Calculated properties

CsAlCl4 [Pnma], (100) surface, 11.6 Å film / HSE06 / specific surface energy: 0.07 J m-2
NiSiSr [P213, cubic] / r²SCAN / a-axis lattice constant: 6.287 Å / volumetric mass density: 4.661 g/cm^3 / avg. NN distance rNN: 2.475 Å / shortest interatomic distance: 2.255 Å
Al3Hf12Mg [P4/mmm, tetragonal], point defect Mg_{Al}^{0} (site 1 of 2), simulation box of 32 atoms / r²SCAN / mean outward NN displacement Δr around the defect: 0.030 Å / maximum atomic displacement in the host lattice: 0.046 Å
Co7RhZn4B4 [P1] / r²SCAN / average distance from Co to its 3 nearest neighbors: 2.006 Å
Ge6SSe4Te [P3m1, trigonal], point defect S_{Se}^{0} (site 4 of 4), relative to the pure elements, supercell of 36 atoms / LDA (remark: doubtful: it includes the strain energy of another functional's geometry) / formation enthalpy: -0.25 eV
HfSi2 [P6222, hexagonal], (11-20) facet, t_film = 10.6 Å / HSE06 (remark: doubtful: it includes the strain energy of another functional's geometry) / specific surface energy: 1.87 J m-2
CFe2SiU [Cmcm, orthorhombic] / r²SCAN (remark: doubtful) / magnetic moment per atom: 0.14 μB per atom
GeZr2 [I4/mmm, tetragonal] / PET-OMat-S (machine-learned potential) / elastic constant C44: 68.29 GPa / polycrystalline Poisson's ratio ν (Hill average): 0.291
AuBaScTe3 [Cmcm, orthorhombic], (110) facet, t_film = 8.3 Å / PBEsol / computed minimum direct energy gap: 1.136 eV
AgAuPt2Sc4 [R-3m, rhombohedral], (11-20) facet, t_film = 4.7 Å / HSE06 / E_vac − EF: 3.48 eV
CuPt2S4 [P-1, triclinic], point defect Te_{S} (next to 2 Cu and 2 Pt), 1 out of 24 / HSE06 / substitutional energy: 0.39 eV
Be2N3P [Cmc21, orthorhombic], point defect Se_{N} (next to 3 Be and 1 P), 1 out of 18 / HSE06 (remark: doubtful: two programs disagree under PBEsol) / computed widest gap in the density of states around EF: 1.911 eV / total spin magnetic moment of the cell: 1 μ_B
AlFe2MnNb2 [Cmcm, orthorhombic] / r²SCAN / enthalpy of formation: -0.19 eV atom⁻¹
GeSi2 [P-3m1], P substituting for Ge (next to 4 Ge), 1 in 16 / HSE06 (remark: doubtful: it includes the strain energy of another functional's geometry) / substitutional energy: 0.59 eV
Sc3Se, (001) film, about 8 Å thick, with Al for the outermost Sc / mBEEF / N(E) within ~0.2 eV of EF: 0.643 states/eV per atom
9M-BaIrO3, point defect Sb_{Ir} (site 3 of 4), 1 out of 6 / r²SCAN / a-axis lattice constant: 10.03 Å / unit-cell parameter b: 5.781 Å / lattice constant c: 15.38 Å / average nearest-neighbor distance at the 6-coordinate dopant site: 2.000 Å / relative change in volume per atom: 1.675 %
Al4PtRu [R-3m, rhombohedral], point defect Hg_{Al} (4-fold site), 1 out of 16 / HSE06 (remark: doubtful: it includes the strain energy of another functional's geometry) / substitutional energy: 1.74 eV
Ga6Te5Se, sheet / LDA (remark: doubtful) / IP: 5.32 eV
Cu2Na2S4Zr [C2/m, monoclinic], (010) facet, t_film = 5.5 Å / HSE06 / computed VBM–CBM gap: 1.51 eV
Ca3O6Ru [R-3, rhombohedral], point defect S_{O} (site 2 of 2), 1 out of 24 / PBEsol / total spin magnetic moment of the cell: 8 μ_B / maximum spin magnetic moment on a single atom: 1.226 μ_B
Al5AsNP3 [Imm2, orthorhombic] / r²SCAN (remark: doubtful: it includes the strain energy of another functional's geometry) / enthalpy of formation: -0.72 eV atom⁻¹
Ga5N4P [R3m, rhombohedral], point defect Ga_{i}^{0}, simulation box of 30 atoms / LDA / N(E) within ~0.4 eV of EF: 0.110 states/eV per atom
Sn3Se4 [R-3m], sheet, 1 layer / r2SCAN+rVV10 / enthalpy of formation: -0.38 eV atom⁻¹
MnAu12Ag3 [P4/mmm], neutral Ag vacancy (site 1 of 2), 32-atom cell / r2SCAN+rVV10 / N(E) within ~0.4 eV of EF: 0.315 states/eV per atom / near-EF spin polarization: -7.05 % / total spin magnetic moment of the cell: 9.355 μ_B / maximum spin magnetic moment on a single atom: 4.486 μ_B
CdCu2GeS3Se [Cm, monoclinic], (010) facet, t_film = 7.8 Å / r²SCAN / CBM depth below vacuum: 4.17 eV
AuCs2CuI6 [I4/mmm, tetragonal], (100) facet, t_film = 8.1 Å / r2SCAN+D4 / computed minimum direct energy gap: 1.313 eV
MnO8SbSn2 [Cmmm, orthorhombic], point defect V_{O}^{0} (next to 1 Mn, 1 Sb and 1 Sn), relative to the pure elements, supercell of 24 atoms / SCAN (remark: doubtful: it includes the strain energy of another functional's geometry) / formation enthalpy: 3.68 eV
O3Sr2Zn [Immm, orthorhombic], point defect N_{O} (next to 1 Zn), 1 out of 15 / PBEsol / computed energy of the lowest unoccupied state relative to the highest occupied state: 0.000 eV
I6MnRb2 [Fm-3m, cubic], point defect I_{Mn}^{0}, simulation box of 36 atoms / r²SCAN / mean outward NN displacement Δr around the defect: 0.184 Å / maximum atomic displacement in the host lattice: 0.883 Å
Mn2Pd3 [I4/mmm, tetragonal] / MACE-MPA-0 (machine-learned potential) (remark: not the ground state) / elastic constant C44: 83.46 GPa / polycrystalline Poisson's ratio ν (Hill average): 0.393 / speed of sound (longitudinal, polycrystalline): 4.513 km/s / transverse sound velocity vt of the polycrystalline aggregate: 1.898 km/s / θD from the mean sound velocity: 257.2 K
SeSi [Cmc21, orthorhombic], isolated sheet, layer number N = 1 / r2SCAN+D3(BJ) / CBM depth below vacuum: 4.11 eV
MoRu3V2 [P4/mmm, tetragonal] / MACE-MPA-0 (machine-learned potential) / enthalpy of formation: -0.15 eV atom⁻¹